Calculations on tetragonal CuLaSrN2 in P4/nmm, no. 129 with r2SCAN yield a net spin moment of 0.0 Bohr magnetons per atom. Calculations on monoclinic RhV6Hf in Pm, no. 6 with r2SCAN yield a net spin moment of 0.0 Bohr magnetons per atom. With r²SCAN+rVV10, we obtain for monoclinic O2Al2F8 in P21, no. 4 a net spin moment of 0.0 Bohr magnetons per atom. Calculations on monoclinic AlCu4P2 in Cm, no. 8 with r²SCAN+rVV10 yield a net spin moment of 0.0 Bohr magnetons per atom. Calculations on tetragonal AlGaI4 in I41/a, no. 88 with HSE06 yield a net spin moment of 0.0 Bohr magnetons per atom. With r2SCAN, we obtain for ZrFeSn2 in Pbam a net spin moment of 0.0 Bohr magnetons per atom. With r2SCAN, we obtain for W3Fe7Si2 in P3m1 (remark: the magnetic order is undecided) a net spin moment of 0.0 Bohr magnetons per atom. With r²SCAN+U, we obtain for monoclinic MoCoNi2O6 in C2/m, no. 12 a net spin moment of 0.0 Bohr magnetons per atom. Calculations on monoclinic CuThAsSe in P21/c, no. 14 with r2SCAN yield a net spin moment of 0.0 Bohr magnetons per atom. With r²SCAN+rVV10, we obtain for orthorhombic Mn2ZnSiS5 in C222, no. 21 a net spin moment of 0.0 Bohr magnetons per atom. Calculations on tetragonal Ir3Ni4Ta2Se in I-4m2, no. 119 with r²SCAN+rVV10 yield a net spin moment of 0.0 Bohr magnetons per atom. Calculations on TaCo3 in P63/mmc with r2SCAN yield a net spin moment of 0.5 Bohr magnetons per atom.